Computed values

With hybrid DFT (HSE06), we obtain for NiRu<sub>2</sub>V (space group P4/mmm) an atomic volume of 12.4 A^3/atom.
Calculations on a free-standing 2D crystal of MoSeTe<sub>3</sub>Ti (space group C2/m) (number of layers: 2) with r2SCAN+rVV10 yield a calculated energy gap of 0.00 eV.